DFT results

Q: What does AM05 give for GeHfO4 (space group P-3m1) (P3m1 order with 38% unlike pairs) (remark: doubtful: it includes the strain energy of another functional's geometry)?
A: The energy relative to the ordered P-6m2 structure is 64.44 meV/atom.

Q: What does LAK give for NiCu (space group Fdd2) (remark: doubtful: it includes the strain energy of another functional's geometry)?
A: The energy relative to the ordered P-6m2 structure is -10.61 meV/atom.

Q: What does PBE0 give for ordered MoS0.5Se1.5 (space group P-3m1) (P-3m1 order with 5% unlike pairs) (remark: doubtful: it includes the strain energy of another functional's geometry)?
A: The energy relative to the ordered P-6m2 structure is -1.732 meV/atom.

Task: estimate the DFT-LDA result for ordered Hf0.5Zr0.5N (space group Pmma) (remark: doubtful: it includes the strain energy of another functional's geometry).
Answer: energy relative to the ordered P-6m2 structure 3.263 meV/atom